Simulation summary

[LDA] ordered Cs₀.₅Rb₀.₅I in P4/mmm: elastic Debye temperature = 107.5 K, energy of mixing from RbI and CsI in the Fm-3m structure = 10.79 meV/atom